Computed values

We ran r2SCAN on IrAl(110)/α-quartz SiO₂(0001) CSL heterointerface (O-terminated SiO₂) with interstitial F (solute coverage 1 atom per 1.27 nm², 10:6 coincidence cell, 0° rotation, SiO₂ strained 1.4% and -0.6%) (remark: not checked against measurements; an idealized interface, with no sites tried inside the SiO2; the partner has distorted; the host has moments that may be an artifact) and found that its minimum segregation energy over all sites, referenced to an interstitial site in bulk IrAl (negative = attractive) is -5.69 eV.